Fe$_{4}$CoAl$_{2}$ (#166), Fe$_{Al}^{×}$ defect, 28-atom cell by HSE → density of states within about 0.4 eV of the Fermi level 0.347 states/eV per atom, spin polarisation near the Fermi level -29.71 %, net spin moment of the cell 51.2 μB, largest spin moment on one atom 3.060 μB
MoCoPt$_{14}$ (#123), V$_{Pt}^{×}$ defect (site 5 of 5), 32-atom cell by r²SCAN → density of states within about 0.4 eV of the Fermi level 0.999 states/eV per atom, spin polarisation near the Fermi level -1.61 %, net spin moment of the cell 6.54 μB, largest spin moment on one atom 2.365 μB
Sr$_{2}$Ag$_{4}$ZnAl$_{3}$ (#115), Tl$_{Al}$ defect (4-fold site), 1 in 12 by HSE → density of states within about 0.4 eV of the Fermi level 0.456 states/eV per atom
Y8SiTe3Se3 (R-3m) by GGA-PBEsol → density of states within about 0.4 eV of the Fermi level 0.458 states/eV per atom
CaPt$_{7}$Sb$_{2}$P$_{2}$ (#139), Pb$_{Sb}$ defect, 1 in 4 by GGA-PBEsol → density of states within about 0.4 eV of the Fermi level 0.357 states/eV per atom
SrAg$_{6}$Zn$_{6}$ (#12), V$_{Zn}^{×}$ defect (site 1 of 3), 26-atom cell by GGA-PBEsol → density of states within about 0.4 eV of the Fermi level 0.342 states/eV per atom
RhCo$_{6}$Pt (#123), Pd$_{Pt}$ defect, 1 in 4 by BEEF-vdW → density of states within about 0.4 eV of the Fermi level 1.194 states/eV per atom, spin polarisation near the Fermi level -56.18 %, net spin moment of the cell 46.02 μB, largest spin moment on one atom 1.767 μB
Au$_{2}$Si (#225), In$_{Si}$ defect, 1 in 16 by r²SCAN → density of states within about 0.4 eV of the Fermi level 0.348 states/eV per atom
Ag$_{6}$InGa$_{8}$ (#148), Ga$_{Ag}^{×}$ defect, 30-atom cell by TM → density of states within about 0.4 eV of the Fermi level 0.298 states/eV per atom
La$_{5}$In$_{2}$As (#140), As$_{In}^{×}$ defect, 32-atom cell by DFT-LDA → density of states within about 0.4 eV of the Fermi level 0.997 states/eV per atom
Zr$_{4}$FeCo (#97), Hf$_{Zr}$ defect, 1 in 16 by SOGGA → density of states within about 0.4 eV of the Fermi level 1.070 states/eV per atom
TiNbAu8 (P4/m) by DFT-LDA → density of states within about 0.4 eV of the Fermi level 0.828 states/eV per atom, largest spin moment on one atom 0.000 μB
Pt4SSe5Te2 (P1), neutral S-on-Pt antisite (site 4 of 4), 24-atom cell by rev-vdW-DF2 → density of states within about 0.4 eV of the Fermi level 0.288 states/eV per atom
Mg$_{3}$Y$_{2}$Cu (#194), Mn$_{Mg}$ defect, 16.7% Mn by HSE → density of states within about 0.4 eV of the Fermi level 0.774 states/eV per atom, spin polarisation near the Fermi level -14.73 %, net spin moment of the cell 3.504 μB, largest spin moment on one atom 4.520 μB
YPd4Zn8 (C2/m), Mg substituting for Zn (12-fold site), 1 in 16 by SOGGA → density of states within about 0.4 eV of the Fermi level 0.444 states/eV per atom
Au3InSnBi (R3), neutral Au vacancy, 24-atom cell by r²SCAN → density of states within about 0.4 eV of the Fermi level 0.399 states/eV per atom